Simulation summary

Formula	Symmetry	Theory	Result
CaBa3Ge2O6	P-3m1	r²SCAN	energy offset between the first and second valence bands 1.09 eV
Cs3TlCo2Br8 (cesium thallium cobalt bromide)	P-3m1	HSE	computed energy gap 3.77 eV
Sr3Ir2Zn4	C2/m	r²SCAN	d_NN(Ir–Zn) 2.45 Å; d_NN(Sr–Zn) 3.11 Å
Ba2OBrF	P3m1	r2SCAN+rVV10	hull distance 15 meV atom⁻¹; energy of cohesion 5.14 eV per atom; density 4.97 g cm⁻³